Simulation summary

LiBaSr₃Bi₃O₁₂ (space group R3̄m, no. 166) by MACE-MPA-0+D3(BJ) (machine-learned potential) → formation energy -1.99 eV/atom
CuGa₂AsSe₂ (space group Cmc2₁, no. 36) by SOGGA (remark: doubtful: it includes the strain energy of another functional's geometry) → formation energy -0.28 eV/atom
LaRhGe (space group P6₃/mmc, no. 194) by HSE06 (remark: doubtful: it includes the strain energy of another functional's geometry) → formation energy -0.99 eV/atom
Pd4Ge (space group Cmmm) by LDA (remark: doubtful: it includes the strain energy of another functional's geometry) → formation energy -0.31 eV/atom